| Compound | Case | Functional | Remark | BDE(0 K) [eV] |
|---|---|---|---|---|
| gas-phase dissociation MoCl4(NMe2) → MoCl4 + NMe2 | - | B2GP-PLYP-D3(BJ)//ωB97X-D3(BJ) | not checked against measurements; spin-contaminated | 1.88 |
| the gas-phase dissociation TaCl3(OEt) → TaCl3 + OEt | - | ωB97M-V//ωB97X-D3(BJ) | not checked against measurements; a ground state's spin is unsure; spin-contaminated; a structure keeps a stray imaginary mode | 4.42 |
| gas-phase dissociation Mo(cod)(CO) → Mo(CO) + cod | cod: 1,5-cyclooctadiene | ωB97M-V//ωB97X-D3(BJ) | not checked against measurements | 2.68 |
| dissociation of gaseous ZrH3(SH) into ZrH3 and SH | - | B2GP-PLYP-D3(BJ)//ωB97X-D3(BJ) | not checked against measurements | 4.07 |
| vapor-phase elimination of atomic H from MoH2F2 to give MoHF2 | - | CCSD(T)//ωB97X-D3(BJ) | not checked against measurements; a ground state's spin is unsure | 2.56 |
| the gas-phase dissociation Al(vinyl)Cl → Al(vinyl) + Cl | - | ωB97M-V//ωB97X-D3(BJ) | not checked against measurements | 3.45 |
| the gas-phase dissociation Ge(CH2tBu)Cl3 → GeCl3 + CH2tBu | - | PBE0-D3(BJ)//ωB97X-D3(BJ) | not checked against measurements | 3.16 |
| gas-phase dissociation SbEt → Sb + C2H5 | - | B2GP-PLYP-D3(BJ)//ωB97X-D3(BJ) | not checked against measurements | 1.88 |
| gas-phase dissociation ZrMeF3 → ZrF3 + CH3 | - | B2GP-PLYP-D3(BJ)//ωB97X-D3(BJ) | not checked against measurements | 3.12 |
| vapor-phase elimination of atomic F from NbOF3 to give NbOF2 | - | ωB97M-V//ωB97X-D3(BJ) | not checked against measurements | 6.18 |
| gas-phase dissociation Se(OH)(OEt) → Se(OEt) + OH | - | CCSD(T)//ωB97X-D3(BJ) | not checked against measurements | 2.90 |
| the gas-phase dissociation Al(NMe2)2 → Al(NMe2) + NMe2 | - | CCSD(T)//ωB97X-D3(BJ) | not checked against measurements | 2.01 |
| dissociation of gaseous MnI(CO)4 into MnI(CO)3 and CO | - | r2SCAN-D4//ωB97X-D3(BJ) | not checked against measurements; a ground state's spin is unsure | 1.35 |
| reaction HfF(g) → Hf(g) + F(g) | - | PBE0-D3(BJ)//ωB97X-D3(BJ) | not checked against measurements; an atom's spin-orbit lowering may be too small | 6.75 |
| the gas-phase dissociation VO(OMe)2 → V(OMe)2 + O | - | ωB97M-V//ωB97X-D3(BJ) | not checked against measurements; unsure, as CCSD(T) disagrees | 5.73 |
| the gas-phase dissociation BCl2I → BCl2 + I | - | B2GP-PLYP-D3(BJ)//ωB97X-D3(BJ) | not checked against measurements | 3.38 |
| vapor-phase elimination of atomic Br from CrOBr2 to give CrOBr | - | PBE0-D3(BJ)//ωB97X-D3(BJ) | not checked against measurements | 2.99 |
| the gas-phase dissociation AsH2I → AsHI + H | - | B2GP-PLYP-D3(BJ)//ωB97X-D3(BJ) | not checked against measurements | 2.83 |
| vapor-phase elimination of atomic Cl from WFCl to give WF | - | r2SCAN-D4//ωB97X-D3(BJ) | not checked against measurements; includes a large, rough spin-orbit shift; a ground state's spin is unsure | 4.48 |
| gas-phase dissociation CoCp(CO)(N2) → CoCp(CO) + N2 | - | PBE0-D3(BJ)//ωB97X-D3(BJ) | not checked against measurements; a ground state's spin is unsure | 0.23 |
| gas-phase dissociation 1,3-C4F6 → CF2CFCFCF + F | parent molecule: hexafluoro-1,3-butadiene | ωB97M-V//ωB97X-D3(BJ) | not checked against measurements | 5.56 |
| vapor-phase elimination of atomic Cl from WClBr to give WBr | - | B2GP-PLYP-D3(BJ)//ωB97X-D3(BJ) | not checked against measurements; a ground state's spin is unsure | 4.58 |
| gas-phase dissociation InH2(hmds) → InH2 + hmds | hmds: bis(trimethylsilyl)amido | B2GP-PLYP-D3(BJ)//ωB97X-D3(BJ) | not checked against measurements | 3.69 |
| vapor-phase elimination of atomic F from RhH2F to give RhH2 | - | CCSD(T)//ωB97X-D3(BJ) | not checked against measurements; a species has a lower, rearranged form | 3.69 |